DFT results

Compound, Space group, System, Functional, Ionisation energy [eV]
K2IrO4, C2/m, "(001) surface, 5.8 Å film", r2SCAN+D3(BJ), 3.1